4H-SiC, complex of a silicon-on-carbon antisite and nitrogen replacing carbon, 4H polytype, charge 0, spin 1/2, on the hexagonal site of C and the quasi-cubic site of C, about Cs symmetry, nucleus: C with 4 Si at 1.88 to 1.89 Å, 5.26 Å from the atom with the most spin
functional: HSE06
remark: this charge is never the stable one
smallest-magnitude principal value of the ¹³C hyperfine tensor: 18.2 MHz
¹³C hyperfine principal value A<sub>2</sub> (intermediate in magnitude): 18.3 MHz
largest-magnitude principal value of the ¹³C hyperfine tensor: 18.8 MHz
part of the ¹³C hyperfine constant a<sub>iso</sub> due to core-electron spin polarization: 0.60 MHz

C (Fd-3m), Pt on C's site, charge +1, spin 1/2, about C3v symmetry, nucleus: C with 4 C at 1.52 to 1.55 Å, 2.26 Å from the atom with the most spin, mean of 3 alike
functional: HSE06
smallest-magnitude principal value of the ¹³C hyperfine tensor: 30.2 MHz
¹³C hyperfine principal value A<sub>2</sub> (intermediate in magnitude): 30.3 MHz
largest-magnitude principal value of the ¹³C hyperfine tensor: 41.6 MHz
part of the ¹³C hyperfine constant a<sub>iso</sub> due to core-electron spin polarization: -3.19 MHz